* Au4Ag3Ge (I4/mmm, No. 139): r²SCAN states at Fermi level with spin-orbit coupling 0.27 per eV per atom
* Au2CuPt (P4/mmm, No. 123): r²SCAN bulk modulus 181 GPa
* CuPdSbS3 (P212121): r²SCAN mean Bader charge (Cu) 0.57 e, mean Bader charge (Pd) 0.32 e, mean Bader charge (Sb) 1.18 e, mean Bader charge (S) -0.69 e
* Au3Pd2Mn (Fddd, No. 70): r²SCAN net moment 0.0 μB per atom